Simulation summary

Crystal, Symmetry, Functional, Result
CaMn5O7, "P21/m, no. 11", r²SCAN+U, mean Bader basin volume (Ca) 11.4 Å³; mean Bader basin volume (Mn) 9.2 Å³; mean Bader basin volume (O) 12.6 Å³
BaEu2CoO5, "Immm, no. 71", r²SCAN+U, mean Bader basin volume (Ba) 23.4 Å³; mean Bader basin volume (Eu) 15.3 Å³; mean Bader basin volume (Co) 8.5 Å³; mean Bader basin volume (O) 13.3 Å³
CeMgPd5P2, "P4/mmm, no. 123", r2SCAN, mean Bader basin volume (Ce) 18.5 Å³; mean Bader basin volume (Mg) 5.7 Å³; mean Bader basin volume (Pd) 18.2 Å³; mean Bader basin volume (P) 15.5 Å³
Fr2AlF6, "Fm-3m, no. 225", r2SCAN, mean Bader basin volume (Fr) 39.7 Å³; mean Bader basin volume (Al) 3.0 Å³; mean Bader basin volume (F) 16.1 Å³
CrMnRuGe, I-4m2, r2SCAN, mean Bader basin volume (Cr) 10.8 Å³; mean Bader basin volume (Mn) 11.2 Å³; mean Bader basin volume (Ru) 17.2 Å³; mean Bader basin volume (Ge) 15.6 Å³
LaY2Sb2, "P4/mbm, no. 127", r²SCAN+rVV10, mean Bader basin volume (La) 30.6 Å³; mean Bader basin volume (Y) 18.9 Å³; mean Bader basin volume (Sb) 39.0 Å³
NaTlOsBr6, "P-31c, no. 163", r²SCAN+rVV10, mean Bader basin volume (Na) 9.5 Å³; mean Bader basin volume (Tl) 31.5 Å³; mean Bader basin volume (Os) 15.6 Å³; mean Bader basin volume (Br) 37.4 Å³
Ni3Pt2, "R-3m, no. 166", r2SCAN, mean Bader basin volume (Ni) 11.0 Å³; mean Bader basin volume (Pt) 15.8 Å³
Ce5Cr2S12, C2/m, r2SCAN, mean Bader basin volume (Ce) 19.2 Å³; mean Bader basin volume (Cr) 9.6 Å³; mean Bader basin volume (S) 27.4 Å³
Fe5Al4Si, "P4/mmm, no. 123", r2SCAN, mean Bader basin volume (Fe) 15.8 Å³; mean Bader basin volume (Al) 8.0 Å³; mean Bader basin volume (Si) 9.8 Å³
La2CuCoO6, "P21/c, no. 14", r²SCAN+U, mean Bader basin volume (La) 17.2 Å³; mean Bader basin volume (Cu) 7.4 Å³; mean Bader basin volume (Co) 7.0 Å³; mean Bader basin volume (O) 11.4 Å³
La2RuC, "Immm, no. 71", r²SCAN+rVV10, mean Bader basin volume (La) 32.7 Å³; mean Bader basin volume (Ru) 27.5 Å³; mean Bader basin volume (C) 11.9 Å³
NiRh6Ga5, "Immm, no. 71", r2SCAN, mean Bader basin volume (Ni) 10.6 Å³; mean Bader basin volume (Rh) 16.0 Å³; mean Bader basin volume (Ga) 10.7 Å³
SrFeN2, "P21/c, no. 14", r2SCAN, mean Bader basin volume (Sr) 17.5 Å³; mean Bader basin volume (Fe) 9.2 Å³; mean Bader basin volume (N) 15.8 Å³
BaMnC, P4/nmm, r²SCAN+rVV10, mean Bader basin volume (Ba) 36.0 Å³; mean Bader basin volume (Mn) 9.9 Å³; mean Bader basin volume (C) 15.3 Å³
TiMn, Fd-3m, r2SCAN, mean Bader basin volume (Ti) 13.7 Å³; mean Bader basin volume (Mn) 18.5 Å³
BiFeO, "P2/c, no. 13", r²SCAN+rVV10, mean Bader basin volume (Bi) 30.6 Å³; mean Bader basin volume (Fe) 11.0 Å³; mean Bader basin volume (O) 12.6 Å³
Ni4Pd5, "I4/mmm, no. 139", r2SCAN, mean Bader basin volume (Ni) 11.2 Å³; mean Bader basin volume (Pd) 15.0 Å³
Cs2TaI6, Fm-3m, r²SCAN+rVV10, mean Bader basin volume (Cs) 39.2 Å³; mean Bader basin volume (Ta) 15.4 Å³; mean Bader basin volume (I) 47.3 Å³
VRh4Ge2, "R-3m, no. 166", r2SCAN, mean Bader basin volume (V) 8.8 Å³; mean Bader basin volume (Rh) 17.0 Å³; mean Bader basin volume (Ge) 12.9 Å³
Tl3Ce2USe6, "C2/m, no. 12", r²SCAN+rVV10, mean Bader basin volume (Tl) 31.7 Å³; mean Bader basin volume (Ce) 21.5 Å³; mean Bader basin volume (U) 22.6 Å³; mean Bader basin volume (Se) 34.6 Å³
Y6AlSe4, "Cmcm, no. 63", r²SCAN+rVV10, mean Bader basin volume (Y) 18.5 Å³; mean Bader basin volume (Al) 41.2 Å³; mean Bader basin volume (Se) 31.0 Å³
BaPr2CoS5, "I4/mcm, no. 140", r2SCAN, mean Bader basin volume (Ba) 26.3 Å³; mean Bader basin volume (Pr) 19.1 Å³; mean Bader basin volume (Co) 12.4 Å³; mean Bader basin volume (S) 27.3 Å³
NaCu3F8, "C2/m, no. 12", r2SCAN, mean Bader basin volume (Na) 7.9 Å³; mean Bader basin volume (Cu) 8.2 Å³; mean Bader basin volume (F) 13.3 Å³